DFT results

crystal, case, functional, remark, energy of mixing from GeSe and GeTe as such sheets [meV/atom]
Ge₂TeSe, freestanding sheet, vdW-DF-cx, doubtful: it includes the strain energy of another functional's geometry, 12.53
Ge₄Te₃Se, freestanding sheet, PET-OMAD-S (machine-learned potential), -, 5.027